DFT results

formula	space group	system	functional	E_form [eV/atom]
V2PtC	P63/mmc	no spin	r2SCAN	-0.64
rhombohedral BeCo2Al6O12	#166	-	r2SCAN+U	-2.99
tetragonal SmCo2Ge2	#139	-	r2SCAN	-0.56
CaNdNiTaO6	P21	-	r2SCAN+U	-3.10